NbW2Mo9 (Immm, no. 71), under biaxial strain of -1.5% in the (010) plane
functional: AM05
D(E) averaged from about 0.4 eV below to about 0.4 eV above EF: 0.573 states/eV per atom

ZrAl2 (P6/mmm, no. 191)
functional: SCAN
D(E) averaged from about 0.4 eV below to about 0.4 eV above EF: 0.427 states/eV per atom

L12 NbCo3
functional: r2SCAN meta-GGA
D(E) averaged from about 0.4 eV below to about 0.4 eV above EF: 0.835 states/eV per atom
maximum phonon frequency at Γ (simulation cell): 287.1 cm^-1

BaSr3Cu2O4Se2 (I4mm, no. 107)
functional: r2SCAN+rVV10
D(E) averaged from about 0.4 eV below to about 0.4 eV above EF: 0.261 states/eV per atom
ΔE_mix vs. P4/mmm Ba2CuO2Se and P4/mmm Sr2CuO2Se: 6.020 meV/atom

Ti2Mo2Se5Te3 (P3m1)
functional: vdW-DF3-opt1
D(E) averaged from about 0.4 eV below to about 0.4 eV above EF: 0.436 states/eV per atom

TaMo3Se7Te (P3m1), at 1.5 GPa
functional: r2SCAN+D3(BJ)
D(E) averaged from about 0.4 eV below to about 0.4 eV above EF: 0.219 states/eV per atom

AlB2-type MgB2 (P6/mmm)
functional: WC
D(E) averaged from about 0.4 eV below to about 0.4 eV above EF: 0.229 states/eV per atom

ordered W0.75Mo0.25 (R-3m, no. 166)
functional: revTPSS
D(E) averaged from about 0.4 eV below to about 0.4 eV above EF: 0.515 states/eV per atom

HfMoGe (Pnma, no. 62), +4.5% biaxial (100) strain at constant perpendicular cell length
functional: AM05
D(E) averaged from about 0.4 eV below to about 0.4 eV above EF: 0.544 states/eV per atom

Ga4In2N2Sb3As (P1)
functional: r2SCAN meta-GGA
D(E) averaged from about 0.4 eV below to about 0.4 eV above EF: 0.054 states/eV per atom
maximum phonon frequency at Γ (simulation cell): 599.9 cm^-1
ΔE_mix vs. Imm2 Ga2InNSb2 and Imm2 Ga2InNAs2: 14.15 meV/atom

ZrWN2 (P-6, no. 174)
functional: SCAN+rVV10
D(E) averaged from about 0.4 eV below to about 0.4 eV above EF: 0.166 states/eV per atom

Ag2Ge (P-1, no. 2)
functional: DFT (PBEsol)
D(E) averaged from about 0.4 eV below to about 0.4 eV above EF: 0.337 states/eV per atom
maximum phonon frequency at Γ (simulation cell): 155.4 cm^-1

EuMg2Ag (Cmcm, no. 63)
functional: PBEsol+U
D(E) averaged from about 0.4 eV below to about 0.4 eV above EF: 0.536 states/eV per atom
DOS spin polarization near EF: 4.06 %
largest atomic spin magnetic moment: 6.772 μB

Ag2Au2SnSb (P4mm)
functional: DFT-LDA
D(E) averaged from about 0.4 eV below to about 0.4 eV above EF: 0.329 states/eV per atom

rock-salt ZrC (Fm-3m, no. 225)
functional: DFT (PBEsol)
D(E) averaged from about 0.4 eV below to about 0.4 eV above EF: 0.159 states/eV per atom

ordered Nb2Te0.5Se0.5 (Imma, no. 74)
functional: rVV10
D(E) averaged from about 0.4 eV below to about 0.4 eV above EF: 0.646 states/eV per atom
G_Hill: 27.08 GPa
VRH-averaged elastic modulus E: 71.36 GPa
maximum phonon frequency at Γ (simulation cell): 249.4 cm^-1
ΔE_mix vs. P4/nmm Nb2Se and P4/nmm Nb2Te: -2.433 meV/atom
Poisson's ratio νH in the Hill approximation: 0.318